Calculated properties

compound  symmetry  system  functional  result
GaAl$_{4}$PAs$_{4}$(100) slab  Imm2  slab thickness = 8.0 Å  HSEsol  E$_{vac}$ − E$_{CBM}$ 4.04 eV
Ga3Al3AsSb5  P3m1  neutral Ga-on-Al antisite (site 3 of 3), 36-atom cell, from the pure elements  DFT (PBEsol)  defect formation enthalpy ΔH$_{f}$ 0.18 eV